Computed values

1. CS₂ [#64]: HSE06+D3 lowest optical phonon at the zone centre (negative if imaginary) 24.68 cm⁻¹
2. VCrNi₁₂In₂ [#139]: PET-OMat-S (machine-learned potential) lowest optical phonon at the zone centre (negative if imaginary) 83.04 cm⁻¹
3. Fe₂MnPd [#225]: HSE06 hybrid DFT (remark: doubtful: the cells may be in different spin or electronic states, so their differences needn't come from the stated change) lowest optical phonon at the zone centre (negative if imaginary) 167.8 cm⁻¹
4. C₈H₆S₂ [#14], +3.6% [001]/[010] shear strain: r²SCAN+D3(BJ) lowest optical phonon at the zone centre (negative if imaginary) 35.46 cm⁻¹
5. Cu₂HgSiS₄ [#121]: PET-MAD-S 1.6+D3(BJ) (machine-learned potential) lowest optical phonon at the zone centre (negative if imaginary) 42.58 cm⁻¹
6. Ti₂WFe₃ [#123]: MACE-MPA-0 (machine-learned potential) lowest optical phonon at the zone centre (negative if imaginary) 96.19 cm⁻¹
7. Co₄Ga₃Al [#166]: MACE-MPA-0 (machine-learned potential) lowest optical phonon at the zone centre (negative if imaginary) 124.9 cm⁻¹
8. B₄NP₂As [#25]: GFN1-xTB (tight binding) lowest optical phonon at the zone centre (negative if imaginary) 148.4 cm⁻¹
9. CaCoPdGe2 [I-4m2]: PET-OMat-S (machine-learned potential) lowest optical phonon at the zone centre (negative if imaginary) 102.5 cm⁻¹
10. LaWO₄ [#65]: DFT (PBEsol) lowest optical phonon at the zone centre (negative if imaginary) -59.27 cm⁻¹
11. Fe₅Ni₂ [#12]: MACE-MPA-0 (machine-learned potential) lowest optical phonon at the zone centre (negative if imaginary) 132.1 cm⁻¹
12. Mn₅NiCo₆ [#65]: MACE-MPA-0 (machine-learned potential) lowest optical phonon at the zone centre (negative if imaginary) 83.83 cm⁻¹
13. Sr₂AgSb [#225]: WC lowest optical phonon at the zone centre (negative if imaginary) 58.80 cm⁻¹
14. K₃RhO₄ [#139]: MACE-MPA-0 (machine-learned potential) lowest optical phonon at the zone centre (negative if imaginary) -32.47 cm⁻¹
15. Sr2LiPd4Sb3 [P-4m2]: PET-OMat-S (machine-learned potential) lowest optical phonon at the zone centre (negative if imaginary) 13.01 cm⁻¹
16. Ta₆FeAl₂ [#189]: MACE-MPA-0 (machine-learned potential) lowest optical phonon at the zone centre (negative if imaginary) 78.37 cm⁻¹